PdTi4 (space group I4/mmm) by EAM (force field) (remark: doubtful: it relaxed to a cell whose proportions differ from the given one's by over 8%) → average volume per atom 17.4 Å3/atom
AlMg4NbO8 (space group F-43m) by PET-MAD-S 1.6 (machine-learned potential) → softest optical mode frequency at q = 0 (negative if unstable) 159.7 1/cm, κl,avg (300 K) 10.78 W m⁻¹ K⁻¹, κl,avg (300 K, no isotope scattering) 10.91 W m⁻¹ K⁻¹